Calculations on an O atom (bonded to 1 In and 2 Ga; 3.37 Å from the defect) at an O vacancy holding one H (charge -1; as H on metal; the missing O was bonded to 3 In and 1 Zn; nearest metals Zn at 1.6 Å, In at 1.9 Å, In at 2.4 Å, In at 2.4 Å and Ga at 3.5 Å) in amorphous InGaZnO4 with DFT-r2SCAN (remark: not checked against measurements; a learned potential made the glass; metals trap two of the electrons, and in HSE06 such forms are almost never as stable as charge +1; without the cell's charged background, about 0.2 eV higher per unit of positive charge; with the core hole its sign may differ) yield an initial-state contribution to the O 1s binding energy shift from the average over O atoms in the defect-free film of 0.02 eV and a defect-induced initial-state shift in the O 1s binding energy of the same atom of -0.15 eV.